DFT results

| formula | space group | case | method | remark | result |
|---|---|---|---|---|---|
| Si(110) with one chemisorbed hydrogen atom on every atop site | - | one impact of a neutral 25 eV Ar atom, incident along the normal, aimed at a point 0.1 Å from the highest Si atom, on a line that passes 0.91 Å from H 1.2 Å above the top and 0.10 Å from Si at the top, slab at 0 K, depths below the host's highest atom, negative above it | r²SCAN molecular dynamics | one trajectory, not a mean | ΔE_pot(t = 333 fs) 13.44 eV; ΔE_pot(t = 374.3 fs) 13.01 eV |
| TaTiN2 | I4_1/amd | Cd replacing N, an ordered alloy | RPBE on r²SCAN geometries | not checked against measurements | Cd impurity formation energy, referenced to bulk Cd and N2 9.10 eV |
| 4H-SiC | P63mc | B on Si's site next to vanadium (V, which isn't a vacancy) on Si's site, in its lowest form at each charge | HSE06 | the pair may not be bound; not checked against measurements | charge-state transition level (−/2−) referenced to the VBM 2.48 eV; pressure coefficient of the (-1/-2) charge transition level with respect to the valence band edge 17 meV/GPa; pressure coefficient of the depth of the (-1/-2) charge transition level below the conduction band edge -15 meV/GPa |
| C | Fd-3m | pair made of Mg on a lattice site and S on a lattice site, in its lowest form at each charge | HSE06 | - | charge-state transition level (+/0) referenced to the VBM 1.04 eV; pressure coefficient of the (+1/0) charge transition level with respect to the valence band edge 5 meV/GPa; pressure coefficient of the depth of the (+1/0) charge transition level below the conduction band edge 1 meV/GPa |
| amorphous In-Zn oxide (In:Zn = 1:5) | - | Zn atom (bonded to 4 O; 3.38 Å from the defect) at interstitial H (charge +1; as a hydroxyl; nearest metals Zn at 2.3 Å, Zn at 2.4 Å, Zn at 2.5 Å, Zn at 2.5 Å and Zn at 2.8 Å) | HSE06 on r²SCAN geometries | such values missed their lab check; a learned potential made the glass | ⁶⁷Zn quadrupolar coupling constant C_Q 14.2 MHz |
| orthorhombic (Pca2_1) Hf0.5Zr0.5O2(001) ferroelectric capacitor with Mo(110) electrodes at zero bias | - | 8 cation planes thick, ordered alloy, bcc Mo strained to fit the film, abrupt single-domain model, polarization counted from cubic fluorite, with Nb in place of all the outermost cations and 1/2 O added for each outermost cation at its top interface, polarized toward the top interface | LDA on r²SCAN+rVV10 geometries | not checked against measurements | n-type Schottky barrier shift at the top interface with respect to the stoichiometric case 0.26 eV |
| iridium | Fm-3m | (111) cleavage with Bi replacing Ir atoms at the fracture plane, Bi coverage 3.91 atoms nm⁻² or 1 per 4 primitive 1×1 cells, no net cell charge, cleavage through a 2.22 Å interlayer gap | r²SCAN+rVV10 on r²SCAN geometries | not checked against measurements | Griffith work of fracture after relaxation (both fracture surfaces together) 3.63 J m-2 |
| bixbyite In2O3 | Ia-3 | C on O's site next to interstitial H, charge 0, spin 1/2, about C1 symmetry, nucleus: In with 5 O at 2.14 to 2.26 Å and 1 C at 2.20 Å, 2.2 Å from the atom with the most spin | HSE06 | this charge is never the stable one; the isotropic part lacks core polarization | smallest-magnitude principal component of the indium-115 hyperfine interaction -21.4 MHz; principal ¹¹⁵In hyperfine coupling constant of intermediate magnitude -62.0 MHz; A(¹¹⁵In) principal value (largest in magnitude) -64.2 MHz |
| w-AlN | - | Zr replacing Al, charge 0, spin 1/2, about Cs symmetry, nucleus: Al with 4 N at 1.85 to 1.90 Å, 3.2 Å from the atom with the most spin, mean of 2 alike | r²SCAN on HSE06 geometries | the sign means little, as η is near 1 | quadrupole coupling constant CQ(²⁷Al) 2.23 MHz |
| Ta(CH3O)2(NH2) adsorbed on the N-terminated (10-11) surface of ε-TaN | - | - | rev-vdW-DF2 | - | nearest-neighbour Ta_ads–N_surf distance 2.06 angstrom; shortest Ta_ads–Ta_surf distance 2.89 angstrom; nearest-neighbour O_ads–Ta_surf distance 2.06 angstrom; nearest-neighbour N_ads–Ta_surf distance 2.29 angstrom; longest Ta-O bond length in the adsorbate 2.12 angstrom; longest C-O bond length in the adsorbate 1.43 angstrom |
| fluorinated β-phase Ga2O3(010) with 11.6 F per square nanometre | - | ligand transfer F* + AlCl2(CH3) → Cl* + AlFCl(CH3), which hands Cl to a top Ga atom (originally bonded to 3 F and 2 O), 1.37 nm² cell | RPBE//r²SCAN+rVV10 | r2SCAN+rVV10 missed its lab check on barriers; a higher saddle may lie on the way; a lower path may exist; a more strongly bound state lies off this path; the surface is metastable, as it has a lower form | overall activation barrier including product desorption (maximum energy increase from any state to a subsequent one) 1.04 eV |
| C diffusion in Ru (bulk) | - | - | RPBE+D4 | the same calculation in r2SCAN missed its lab check | migration barrier of interstitial C 1.50 eV |